Simulation summary

At the DD-PBE0 on HSE06 geometries level, the Mg-Sn pair (Mg_Si–Sn_Si) in α-quartz silica (space group No. 154) (spin-1/2 center with charge -1 and roughly C1 symmetry) (remark: HSE06, which gave the structure, may spread the hole too far) shows a total magnesium spin population of -0.01 electrons, a total oxygen spin population of 1.02 electrons, a total silicon spin population of 0.00 electrons and a total tin spin population of -0.01 electrons.